Simulation summary

GGA-PBE run on MnBi2Se2Te2, sheet finished: lattice constant a = 4.232 Å, height between the outermost atoms = 10.60 Å
GGA-PBE run on MnFePdNi in Ama2 finished: lattice constant a = 4.315 Å, lattice constant b = 9.037 Å, lattice constant c = 5.427 Å, density = 8.659 g/cm³, mean distance to the nearest neighbour = 2.577 Å, shortest distance between two atoms = 2.558 Å
GGA-PBE run on Si2GeSn in P3m1 finished: lattice constant a = 4.117 Å, lattice constant c = 6.783 Å
r²SCAN+D3(BJ) run on PtSnS₄ in P3̄m1, no. 164, Sb(S) defect (next to 3 Pt), 1/16 substitution finished: lattice constant a = 3.650 Å, lattice constant c = 10.76 Å, mean distance from the doped site to its 3 nearest neighbours = 2.616 Å, change in volume per atom = -0.571 %